LiC3F18P [No. 2]
functional: r2SCAN+rVV10
lattice energy (E_latt): 155.9 kJ mol⁻¹